2H-cadmium(II) iodide (space group P-3m1, no. 164), nanosheet, 1-layer-thick film; rev-vdW-DF2; cleavage energy 0.2 J/m²
diarsenic trioxide (space group C2, no. 5), nanosheet, 1-layer-thick film; HSE06+D3; electron affinity 1.4 eV
NbW6Mo5 (space group Immm), (001) surface, 20.1 Å film; GGA-PBEsol (remark: doubtful); density of states within about 0.2 eV of the Fermi level 0.607 states/eV per atom
ZnGaNO (space group Pmc21, no. 26), (010) face, d_slab = 11.2 Å; HLE17; ionization potential 6.7 eV
V6WGe (space group Pm-3), neutral W vacancy, 32-atom cell; GGA-PBEsol; density of states within about 0.4 eV of the Fermi level 1.041 states/eV per atom
NbMo4 (space group Fmmm, no. 69), (010) face, d_slab = 4.5 Å; r²SCAN+SOC (remark: doubtful: it includes the strain energy of another functional's geometry); surface energy 2.8 J/m²
W2NiB2 (space group Immm, no. 71); HSE12s; density of states within about 0.2 eV of the Fermi level 0.218 states/eV per atom
La3GeS2 (space group Immm), (001) surface, 12.5 Å film; DFT-LDA; work function 2.6 eV
Hf6FeTe2 (space group P31m, no. 157), chlorine-for-tellurium substitution, substituted fraction x = 1/6; r²SCAN; density of states within about 0.4 eV of the Fermi level 0.676 states/eV per atom
ThSi2-type yttrium disilicide (space group I41/amd, no. 141), strontium-for-yttrium substitution, substituted fraction x = 1/10; MACE-MPA-0 (machine-learned potential); substitution energy 1.0 eV
Hf2Ti2CN3 (space group P4/mmm), S substituting for C, 1 in 4; r²SCAN; density of states within about 0.4 eV of the Fermi level 0.379 states/eV per atom
Sr2TaNb4CO8 (space group C2, no. 5), widely separated impurity pair; r²SCAN; density of states within about 0.4 eV of the Fermi level 0.174 states/eV per atom
Y2SnTe4 (space group C2/m), (001) surface, 6.8 Å film; HSE (remark: doubtful: it includes the strain energy of another functional's geometry); surface energy 1.0 J/m²
PdMoP2 (space group P63/mmc, no. 194), neutral palladium on the molybdenum site, simulation box of 32 atoms; MS0; density of states within about 0.4 eV of the Fermi level 0.356 states/eV per atom
A15 Mo3Al (space group Pm-3n); vdW-DF3-opt1; density of states within about 0.4 eV of the Fermi level 0.442 states/eV per atom
Hf6PdIn2 (space group P-62m, no. 189), tin-for-indium substitution, substituted fraction x = 1/6; DFT-LDA; density of states within about 0.4 eV of the Fermi level 0.968 states/eV per atom
B5N2P2As (space group I-4m2, no. 119), aluminum-for-boron substitution (next to 2 N), substituted fraction x = 1/25; HISS; calculated widest gap near the Fermi level 0.898 eV; calculated gap between filled and empty levels 0.898 eV
D019 Co3Pt (space group P63/mmc), neutral Pt vacancy, 24-atom cell, Pt-rich; SevenNet-0 (machine-learned potential); formation energy 1.7 eV
Bi2Si3O9 (space group P63/m), Y substituting for Bi, 1 in 4; r²SCAN; substitution energy -6.1 eV
RuFeIr3, (001) film, about 10 Å thick (on the ordered crystal's own axes), with Co for the outermost Ir; HSE; density of states within about 0.2 eV of the Fermi level 0.574 states/eV per atom; spin polarisation near the Fermi level -23.72 %; largest spin moment on one atom 3.373 μB
FeZn (space group P4/mmm, no. 123), (110) face, d_slab = 10.7 Å; r²SCAN (remark: doubtful); spin polarisation near the Fermi level -45.32 %
Ti2SiMoC4 (space group P3m1, no. 156), lead-for-silicon substitution (site 1 of 2), substituted fraction x = 1/6; HSE; substitution energy 2.3 eV
LaCN2F, thin film exposing the (110) face, about 13 Å thick, orientation given in the ordered crystal's axes, with hydrogen in place of the outermost fluorine; HSE; electron affinity 2.0 eV
Hf2Rh2Au (space group P4/mbm, no. 127), (100) face, d_slab = 11.0 Å; r²SCAN; surface energy 1.8 J/m²
scandium orthovanadate (space group C2/c, no. 15), hafnium-for-scandium substitution, substituted fraction x = 1/4; GGA-PBEsol; net spin moment of the cell 0.998 μB; largest spin moment on one atom 0.289 μB
Ca2BiF (space group P4/nmm, no. 129); GGA-PBEsol (remark: without LO-TO splitting); highest zone-center phonon frequency 288 cm⁻¹
Cd3Zn5S2Te6 (space group Cm, no. 8), neutral vacancy on the sulfur sublattice (next to 1 Cd and 3 Zn), simulation box of 32 atoms; HSE; calculated widest gap near the Fermi level 1.596 eV; calculated gap between filled and empty levels 1.596 eV
stannite Cu2HgSiTe4 (space group I-42m, no. 121), carbon-for-silicon substitution, substituted fraction x = 1/4; r²SCAN; lattice constant a 6.135 Å; lattice constant c 11.57 Å; mean distance from the doped site to its 4 nearest neighbours 2.270 Å; change in volume per atom -2.853 %
InGa2Al3P6 (space group P-4m2, no. 115), neutral phosphorus on the aluminum site (site 2 of 2), 24-atom supercell, referenced to the pure elements; HSE (remark: doubtful: it includes the strain energy of another functional's geometry); formation energy 3.6 eV
Cd4SnGeO8 (space group C2/m, no. 12), neutral germanium self-interstitial, simulation box of 28 atoms; DFT-LDA; calculated widest gap near the Fermi level 0.452 eV; calculated gap between filled and empty levels 0.452 eV
Sn3S3Se2Te (space group P1), Sb substituting for Te, 1 in 4; DFT-LDA (remark: doubtful: it includes the strain energy of another functional's geometry); substitution energy 0.6 eV
HfZrTi2N4 (space group P4/mmm), neutral N vacancy (next to 4 Hf and 2 Ti), 32-atom cell, from the pure elements; GGA-PBEsol; formation energy 3.5 eV